First-principles data

Pb₆STe₂Se₃ (C2/m, #12) | HSE06 | energy of mixing from Pb6STe5 and Pb6SSe5 in the C2/m structure 3.155 meV/atom
LuCo₂Ge₂ (I4/mmm, #139), Ga substituting for Ge, 1 in 10 | PBEsol | substitution energy 0.40 eV
PtTe₂ (P6₃mc, #186), 2D form, 3 layers | r²SCAN+rVV10 | density of states within about 0.2 eV of the Fermi level 0.240 states/eV per atom
PrGeSi (Imma, #74) | r2SCAN (remark: doubtful: it relaxed to a cell whose proportions differ from the given one's by over 8%) | density of states within about 0.2 eV of the Fermi level 1.015 states/eV per atom | spin polarisation near the Fermi level 54.13 % | largest spin moment on one atom 2.071 μB
LaYO₂ (R3̄m, #166) | HSE12s | calculated band gap 0.00 eV
MnPd4CuNi3 (Fmm2) | PBEsol | density 10.48 g/cm³ | mean distance to the nearest neighbour 2.531 Å | lattice constant a 3.727 Å | lattice constant b 11.05 Å | lattice constant c 11.09 Å | mean distance from Cu to its 12 nearest neighbours 2.614 Å
SrBiO3 (R-3), (11-20) surface, 12.2 Å film | PBEsol | surface energy 0.57 J/m2
Hf₂IrCo₂, (100) surface slab, about 10 Å thick (on the ordered crystal's own axes), with Ni for the outermost Co | PBEsol | density of states within about 0.2 eV of the Fermi level 0.885 states/eV per atom